Simulation summary

hafnium zirconate (HfZrO4) (space group Cmmm) by DFT (PBEsol) => shear modulus (Hill average) 100.4 GPa, Young's modulus (Hill average) 261.4 GPa, Poisson's ratio (Hill average) 0.302, longitudinal speed of sound in a polycrystal 6.927 km/s, transverse speed of sound in a polycrystal 3.692 km/s
As4S3Se3 (space group Cm) by PBE+D3(BJ) => shortest distance from As to its first shell of neighbours 2.300 Å, longest distance from As to its first shell of neighbours 2.801 Å
SrBaTi2O6 (strontium barium titanium oxide) (space group P4/mmm) by rigid-ion Morse (force field) => volume 12.4 Å³/atom
W3MoGeSi7 (space group Pmm2), +1.5% shear strain between [001] and [010] by r²SCAN+rVV10 => density of states within about 0.4 eV of the Fermi level 0.106 states/eV per atom
RbGa3 (space group I-4m2) by DFT (PBE) => volume 26.3 Å³/atom
Ba2ZrTiO6 (barium zirconium titanium oxide) (space group P4/mmm), started as P4/mmm by DFT (PBE) => calculated smallest direct gap 2.315 eV
Sc2BN3 (space group P-3m1) by DFT (PBEsol) => energy of formation -0.93 eV/atom
WMoTe4 (tungsten molybdenum telluride) (space group P-6m2) by rev-vdW-DF2 => volume 25.7 Å³/atom